DFT results

[DFT-PBEsol] Sc3InN4(100) (space group I4/mmm, tetragonal), 4.5 Å thick layer: CBM depth below vacuum = 2.6 eV
[DFT-PBE] Sc2InN3 (space group P-3m1, trigonal), Ti_Sc defect (site 1 of 2), 1-in-12 replacement: computed largest energy gap near the Fermi level = 0.400 eV, computed ε(lowest unoccupied) − ε(highest occupied) = 0.000 eV